DFT results

KNiS$_{3}$U (Cmcm) / r²SCAN / site moments (Ni) -0.71 μB / site moments (U) 1.73 μB
Ag5Cl2F5 (P-1) / r²SCAN / site moments (Cl) -0.04 μB
Co$_{4}$Ge$_{2}$Hf (P4$_{2}$/mnm) / r²SCAN / site moments (Co) 1.67 μB
Nb3Fe5Co3Al (P3m1) / r²SCAN / site moments (Co) 1.45 μB / site moments (Al) -0.08 μB